The band of the Si-O stretch of OH bonded to Si and Zn (one mode per cell) at the reacting site after the step Zn-O-H* + Hf(NMe2)4 → Zn-O-Hf(NMe2)3* + HNMe2 (earlier: ZnMe2 binds at O-H and loses Me as CH4, then H2O replaces the grafted group's Me with OH, releasing CH4) on α-cristobalite SiO2(101) with 4.9 single silanols per nm² (1.6 nm² cell) was studied in DFT (PBEsol) (remark: not checked against measurements; the product may have lower forms; rough, from few k-points), where its infrared intensity (per cell, summed over both in-plane directions) equals 190 km/mol.